formula, case, functional, Ru 3d5/2 core-electron binding energy (CEBE) from EF on a scale anchored to one measured line [eV], EB(Ru 3d5/2) − EB(substrate Ru 3d5/2) [eV], "Ru 3d5/2 core-level shift excluding final-state screening, relative to the same line of the substrate [eV]", ΔBE_final(Ru 3d5/2) vs. substrate peak [eV]
"H-covered Ru(0001) (θ = 1 ML, fcc sites)", "surface Ru atom (bonded to 4 H and 9 Ru; 0.1 Å above the adsorbate-free surface's top heavy atom) beside adsorbed atomic H, 0.99 nm⁻² coverage", r2SCAN ΔSCF on r2SCAN+rVV10 geometries, 279.99, -0.01, -0.11, 0.10